DFT results

When a (1 0 2)-oriented eta′-Cu6Sn5 surface is calculated with the study of adsorption in BEEF-vdW (on RPBE's structures), the standard deviation of the hydrogen adsorption energy over the BEEF-vdW ensemble is 0.08 eV. When a (1 0 0)-oriented orthorhombic Hf3Zr6N surface in Cmc21 (slab: large) is calculated with learned potential, on a structure that it relaxed and DFT didn't, the F adsorption energy from a machine-learned potential (geometry optimized with that potential, not DFT) is -2.396 eV.